First-principles data

Calculations on In2Tb6C (Fm-3m) with anisotropic Eliashberg theory in r2SCAN yield a r2SCAN superconducting critical temperature from the anisotropic Eliashberg equations of 2.1 K.

Calculations on the (11-2) surface of La2Mo3O12 (C2/c) with r2SCAN meta-GGA yield a surface energy γ of 0.54 J m-2.

With Meep, on r2SCAN with the gap of HSE06, we obtain for AgAsS (Pnma) a wire-grid polarizer extinction ratio at 248 nm of 33.3 dB and a wire-grid polarizer transmittance at 248 nm of 44 %.

Calculations on LaO3 (Cmcm) with r2SCANh (remark: the magnetic order is undecided) yield a total magnetic moment per atom of 0.00 Bohr magnetons per atom.